Calculated properties

We ran r2SCAN+rVV10 on Si0.5Ge0.5(100)-(2×1), with one H on each dimer atom, after adsorbing 3.3 HCl per nm² (1.23 nm² cell) (remark: a rebuilt layer, which a real surface needn't reach; from a provisional projection; one random arrangement of the alloy) and found that its avg. ICOHP of intact Si–Ge/Si–Si back bonds, before modification, surface Si binding 1 added H is -5.41 eV and its average ICOHP per intact back bond to Ge or Si on the modified surface, for surface Si coordinated by 1 added H is -5.50 eV.